First-principles data

- alpha-cristobalite SiO₂ (101) surface, single silanol coverage 4.9 /nm², reaction O-Zr(C5H5)(NMe2)2* + O3 → O-Zr(NMe2)2(C5H5O3)* (oxidant's insertion; following O-H* + ZrCp(NMe2)3 → O-Zr(C5H5)(NMe2)2* + HNMe2; the grafted Zr is bonded to one O of the surface), cell cross-section 1.63 nm² parallel to the surface: rev-vdW-DF2//r2SCAN+rVV10 (remark: not checked against measurements; one determinant describes ozone poorly) transition-state energy relative to the separated reactants -0.21 eV, reverse reaction barrier 0.47 eV